## triclinic VMoO₅(OH) (P1)
r²SCAN, static, by perturbation theory results
static d for like polarisations in the best direction: 74.43 pm/V
powder's static d: 35.68 pm/V

## Sr3TeO4Br2 (Amm2)
r²SCAN, static, by perturbation theory results
static d for like polarisations in the best direction: 1.85 pm/V
powder's static d: 1.50 pm/V